First-principles data

When a surface Ta atom (bonded to H and 10 Ta; level with the adsorbate-free surface's top heavy atom; one of 2 alike) beside reacted SiHMe3 (split into C3H9Si (on Ta) and H (on Ta)) on bare Ta(110) slab (adsorption density 0.81 nm⁻²) is calculated with RPBE ΔSCF on r²SCAN+rVV10 geometries (remark: its lab check passed, but had no case like this; other products may be lower), the Ta 4f7/2 core-level binding energy (CLBE, Fermi-level reference, aligned to one measured peak) is 21.92 eV and the ΔEB(Ta 4f7/2) relative to the substrate line is 0.35 eV.